DFT results

[CCSD(T)//ωB97X-D3(BJ)] the gas-phase ion-pair formation e⁻ + RuF(NH2) → RuF⁺ + NH2⁻ + e⁻ (remark: not checked against measurements): 0 K thermochemical threshold energy = 10.92 eV
[ωB97M-V//ωB97X-D3(BJ)] dipolar dissociation (DD) channel e⁻ + CHCl2I → Cl⁻ + [CHClI]⁺ + e⁻ (gas phase) (remark: not checked against measurements): 0 K thermochemical threshold energy = 7.56 eV
[r²SCAN-D4//ωB97X-D3(BJ)] dipolar dissociation (DD) channel e⁻ + MoCl6 → Cl⁻ + [MoCl5]⁺ + e⁻ (gas phase) (remark: not checked against measurements): 0 K thermochemical threshold energy = 7.02 eV
[r²SCAN-D4//ωB97X-D3(BJ)] the gas-phase dissociative electron attachment e⁻ + In(SiMe3)Cl2 → In(SiMe3)Cl⁻ + Cl (remark: not checked against measurements): 0 K thermochemical threshold energy = 2.13 eV